Calculated properties

Ti4K7Cs2HF26 (No. 8) by HSE06 → calculated Eg 4.91 eV